Calculated properties

## thermal atomic layer deposition of Ir by sequential exposure of Ir(211) to (η⁵-C₅H₄Et)Ir(η⁴-1,3-C₆H₈) and NH3, doses: 10 Pa for 2 s then 100 Pa for 10 s, with 5 s purges, chd: 1,3-cyclohexadiene
a mean-field microkinetic model on RPBE//rev-vdW-DF2 (worse than guessing on published processes) results
remark: this model missed its lab check; every site acts as a step edge in the model; the precursor already loosens a ligand as it lands; the model has no sink for the precursor's carbon, so any that stays limits growth; no growth of Ir; that may be false, as this functional puts deposition too far uphill
net Ir growth per cycle (100 °C): 0.047 atoms/nm²